Simulation summary

r2SCAN+rVV10 predicts that Ba2SrAs4 (Fdd2) has an energy above the hull (EAH) of 7 meV atom⁻¹, a cohesive energy of 3.85 eV atom⁻¹ and a crystallographic density D_x of 5.01 g cm⁻³. r²SCAN gives lithium silver chloride (LiAg5Cl6) (C2/m) a mean Bader charge on lithium atoms of 0.92 e, a mean Bader charge on silver atoms of 0.62 e and a mean Bader charge on chlorine atoms of -0.67 e. r²SCAN gives titanium indium antimonide (Ti6InSb) (Pm-3) an ω_p of 2.76 eV, a square root of the mean-square Fermi velocity of 2.85 ×10⁵ m/s, a ρλ of 19.4 ×10⁻¹⁶ Ω m² and a transport spin polarization P_t of 18 %. r²SCAN predicts that vanadium tungsten boride (VW2B4) (Immm) has a N_3d(E_F) of V in states/(eV·V atom) of 0.80, a N_5d(E_F) of W in states/(eV·W atom) of 0.49 and a N_2p(E_F) of B in states/(eV·B atom) of 0.072.